DFT results

AgMo (Cmmm), -1.6% biaxial strain in the (001) plane by MACE-MPA-0 (machine-learned potential) => energy relative to the unstrained cell 10.43 meV/atom, mean in-plane stress, positive in tension -6.496 GPa
hcp Zn (P63/mmc), -1% uniaxial strain along [0001] by PET-OMat-S (machine-learned potential) => energy relative to the unstrained cell 0.074 meV/atom, uniaxial stress, positive in tension -0.131 GPa
AlGaSc2O6 (Cm), +3.6% biaxial strain in the (100) plane by PET-OMat-S (machine-learned potential) => energy relative to the unstrained cell 14.96 meV/atom, mean in-plane stress, positive in tension 5.704 GPa
PtSe2, two-dimensional crystal, +0.75% biaxial strain in its plane by PET-OMat-S (machine-learned potential) => energy relative to the unstrained cell 1.172 meV/atom, mean in-plane stress, positive in tension 0.602 N/m
shandite-type SnInCo3S2, +3% biaxial strain in the (11-20) plane, other dimensions held by PET-OMat-S (machine-learned potential) => energy relative to the unstrained cell 18.04 meV/atom, mean in-plane stress, positive in tension 5.613 GPa
W2Pb6O10Br3Cl (Amm2), +2% uniaxial strain along [001] by PET-OMat-S (machine-learned potential) => energy relative to the unstrained cell 0.727 meV/atom, uniaxial stress, positive in tension 0.560 GPa
GeSi5 (I-4m2), -1.5% biaxial strain in the (110) plane, other dimensions held by GGA-PBE => energy relative to the unstrained cell 6.143 meV/atom, mean in-plane stress, positive in tension -3.186 GPa
Zn2As3I (C2/c), -0.75% uniaxial strain along [010] by GGA-PBE => energy relative to the unstrained cell 0.310 meV/atom, uniaxial stress, positive in tension -0.470 GPa
TiO2 (P6222), +1.5% shear strain between [1-100] and [11-20] by Buckingham (force field) => energy relative to the unstrained cell 0.190 meV/atom, shear stress 0.189 GPa
LuAlO3 (R3c), +1.6% biaxial strain in the (0001) plane by PET-MAD-S 1.6 (machine-learned potential) => energy relative to the unstrained cell 7.699 meV/atom, mean in-plane stress, positive in tension 7.587 GPa
Au2BiScO4 (P-3m1), +1.5% biaxial strain in the (0001) plane, other dimensions held by GGA-PBEsol => energy relative to the unstrained cell 4.194 meV/atom, mean in-plane stress, positive in tension 2.970 GPa
Zn3PSb (Pmm2), +2.4% biaxial strain in the (001) plane, other dimensions held by LDA (remark: doubtful) => energy relative to the unstrained cell 10.81 meV/atom
ordered Cd0.5Zn0.5Te (P3m1), -3% uniaxial strain along [11-20] by MACE-MPA-0 (machine-learned potential) => energy relative to the unstrained cell 4.116 meV/atom, uniaxial stress, positive in tension -1.336 GPa
zinc-blende BeSe, +2% uniaxial strain along [110] by PET-OMAD-S (machine-learned potential) => energy relative to the unstrained cell 2.543 meV/atom, uniaxial stress, positive in tension 2.428 GPa
CrNb3Ti2N6 (P3m1), +2% uniaxial strain along [11-20] by PET-OMat-S (machine-learned potential) => energy relative to the unstrained cell 3.308 meV/atom, uniaxial stress, positive in tension 5.186 GPa
TiSrO3 (Amm2), +3% uniaxial strain along [001] by GGA-PBEsol => energy relative to the unstrained cell 6.675 meV/atom, uniaxial stress, positive in tension 5.748 GPa
wurtzite SiGe (P63mc), +2.4% uniaxial strain along [11-20] by BLYP => energy relative to the unstrained cell 5.269 meV/atom, uniaxial stress, positive in tension 2.993 GPa
TaNbC (P3m1), +1.5% biaxial strain in the (10-10) plane by GGA-PBEsol => energy relative to the unstrained cell 8.765 meV/atom, mean in-plane stress, positive in tension 6.655 GPa
ZnNa2Ge (Cmcm), +2.4% shear strain between [010] and [100] by GGA-PBE => energy relative to the unstrained cell 0.481 meV/atom, shear stress 0.235 GPa
defect chalcopyrite CdGa2Te4 (I-4), +3.6% biaxial strain in the (001) plane, other dimensions held by r2SCAN+D3(BJ) => energy relative to the unstrained cell 16.03 meV/atom, mean in-plane stress, positive in tension 2.058 GPa
AgSbSeTe (P3m1), +2% biaxial strain in the (0001) plane, other dimensions held by GGA-PBE => energy relative to the unstrained cell 7.368 meV/atom, mean in-plane stress, positive in tension 2.116 GPa
BiSb3SeTe5 (Imm2), +1.5% biaxial strain in the (001) plane, other dimensions held by PET-OMAD-S (machine-learned potential) => energy relative to the unstrained cell 4.402 meV/atom, mean in-plane stress, positive in tension 1.515 GPa
Al4P2AsSb (Pmm2), +1% uniaxial strain along [010] by LDA => energy relative to the unstrained cell 0.763 meV/atom, uniaxial stress, positive in tension 1.085 GPa
Sn2ZnMgO6 (R3), -1.2% biaxial strain in the (0001) plane by MACE-MPA-0 (machine-learned potential) => energy relative to the unstrained cell 3.556 meV/atom, mean in-plane stress, positive in tension -4.072 GPa